Computed values

amorphous HfO$_2$ film surface with an areal OH density of 6.7/nm², HfCl4 adsorbed on a full inhibitor layer of methanesulfonic acid (bound by MeSO3H + OH* → CH3SO3* + H2O; 4.2 per nm²), less one molecule per cell,, 1.19 nm² surface unit cell by optB88-vdW//r2SCAN+rVV10 (remark: not checked against measurements; includes a rearrangement of the surface; one patch of a glass that a learned potential made; the reference layer relaxed to a lower form) => molecular E$_{ads}$, negative for exothermic adsorption -1.21 eV
B-doped layered hexagonal GaN (4.17% of cation sites, layers held flat), in-plane cell vectors of the wurtzite phase's (0001) plane scaled by -3% biaxial strain, one special quasi-random Ga$_{46}$B$_2$N$_{48}$ cell by HSE06 on r2SCAN+rVV10 geometries (remark: this method missed its lab check) => calculated E$_g$ (counting any defect levels) 2.9 eV